DFT results

[AsO(C2H3O2)2(OH)2]- in aqueous media, trigonal bipyramidal, singlet, ligand bound by 2 carboxyl O; ligand, in any protonation state: acetate by B3LYP-D4/C-PCM with no outer waters => As-O(carboxy) bond length 1.993 Å, r(As-oxo) 1.652 Å, bond distance between arsenic and the hydroxyl oxygen 1.751 Å